According to r²SCAN+rVV10, monoclinic NiPS3(001) on a xenotime TbPO4(110) substrate has a work of separation W_sep of 0.344 J m⁻², a minimum distance across the interface d_min of 2.94 Å and a potential step due to the interface dipole of -0.152 eV.
According to r²SCAN+rVV10, tetragonal BaTe3(101) on a tetragonal SrS2(100) substrate has a work of separation W_sep of 0.526 J m⁻², a minimum distance across the interface d_min of 3.01 Å and a potential step due to the interface dipole of -0.0441 eV.
At the r²SCAN+rVV10 level, α-SrTa2O6(001) on a fluorite CaF2(110) substrate, lattice match 2 shows a work of separation W_sep of 0.924 J m⁻², a minimum distance across the interface d_min of 2.20 Å and a potential step due to the interface dipole of 0.951 eV.
According to r²SCAN+rVV10, cubic GaSb(111)A on a rhombohedral MoS2(0001) substrate has a work of separation W_sep of 0.361 J m⁻², a minimum distance across the interface d_min of 3.21 Å and a potential step due to the interface dipole of -0.636 eV.
According to r²SCAN+rVV10, trigonal Ta2C(0001) on a tetragonal CaMoO4(101) substrate (remark: this method failed a lab check: work of separation) has a work of separation W_sep of 1.86 J m⁻².
According to r²SCAN+rVV10, D03 Fe3Si(100) on a tetragonal PbTiO3(100) substrate (remark: this method failed a lab check: work of separation) has a work of separation W_sep of 2.93 J m⁻².
At the r²SCAN+rVV10 level, fcc Ni(111) on a rhombohedral CaCO3(0001) substrate (remark: this method failed a lab check: work of separation) shows a work of separation W_sep of 0.825 J m⁻².
According to r²SCAN+rVV10, monoclinic CoGe(100) on a fcc Cu(110) substrate has a work of separation W_sep of 3.72 J m⁻², a minimum distance across the interface d_min of 2.51 Å and a contact potential difference Φ(CoGe) − Φ(Cu) of 0.160 eV.
At the r²SCAN+rVV10 level, monoclinic NbSb2(20-1) on an orthorhombic NbB(111) substrate shows a work of separation W_sep of 2.39 J m⁻², a minimum distance across the interface d_min of 2.39 Å and a contact potential difference Φ(NbSb2) − Φ(NbB) of 0.571 eV.
According to r²SCAN+rVV10, NaCl-type ThGe(100) on a zircon-type ZrSiO4(110) substrate (remark: this method failed a lab check: work of separation) has a work of separation W_sep of 1.04 J m⁻².
According to r²SCAN+rVV10, β-Mo2N(001) on an orthorhombic BaCl2(100) substrate (remark: this method failed a lab check: work of separation) has a work of separation W_sep of 0.635 J m⁻².
According to r²SCAN+rVV10, tetragonal MnAl(101) on a monoclinic Al2O3(100) substrate, lattice match 2 (remark: this method failed a lab check: work of separation) has a work of separation W_sep of 0.546 J m⁻².